compound & symmetry & system & method & result \\
\hline
Ga3Al2BAs6 & P3m1, no. 156 & - & DFT (LDA) & calculated HOMO-LUMO gap 0.102 eV \\
Ca2SnO4 (dicalcium stannate) & Imma, no. 74 & bismuth incorporated on the tin sublattice (Bi_{Sn}), 1 in every 4 substituted & SevenNet-0 (machine-learned potential) & substitutional energy 2.19 eV \\
V2SnO6 & P-31m & - & DFT (LDA) & magnetization M 0.17 Bohr magnetons per atom \\
W3S7O2 & Cmmm, no. 65 & - & DFT (r2SCAN) & crystallographic density Dx 4.533 g/cc; average nearest-neighbor distance 2.197 Å; unit-cell edge length a 9.071 Å; unit-cell edge length b 15.83 Å; lattice constant c 4.122 Å; average bond length from O to its 2 closest atoms 2.061 Å \\